First-principles data

DFT-PBEsol run on TiRuO4 (P21/c), (001) surface, 9.7 Å film finished: work function = 5.60 eV
BEEF-vdW run on Pd2In(110) slab (No. 12), 3.7 Å film finished: work function = 4.51 eV
DFT-r2SCAN run on Pt7Pd2(0001) slab (No. 162), 20.3 Å film finished: work function = 5.75 eV
WC run on Rh3Zn2Sb(11-20) slab (No. 164), 4.3 Å film finished: work function = 4.44 eV
DFT (LDA) run on AuSb(110) slab (No. 225), 10.0 Å film finished: work function = 5.00 eV
DFT-HSE06 run on Nb8Ru (I4/mmm), (101) surface, 9.2 Å film finished: work function = 3.64 eV
DFT-HSE06 run on PtCu5Zn6(001) slab (No. 71), 17.2 Å film finished: work function = 4.36 eV
mBEEF run on RuRhPt2Al4(110) slab (No. 99), 10.9 Å film finished: work function = 4.99 eV
r2SCAN+rVV10 run on Mn3Si4(001) slab (No. 139), 9.2 Å film finished: work function = 4.08 eV
r2SCAN+D3(BJ)-ATM run on Sc3BiTe2 (I4/mmm), (110) surface, 11.7 Å film finished: work function = 3.55 eV
DFT (LDA) run on Sr2Zn2GeSn (P-6m2), (11-20) surface, 6.7 Å film finished: work function = 3.96 eV
r2SCAN+D3(BJ) run on NbW3S7Se (No. 8), two-dimensional crystal, 2 layers (remark: doubtful) finished: work function = 5.92 eV